We ran SOGGA on Mg substituting for Mo in A15 Mo3Sn in Pm-3n (1 in 24) and found that its density of states within about 0.4 eV of the Fermi level is 0.562 states/eV per atom.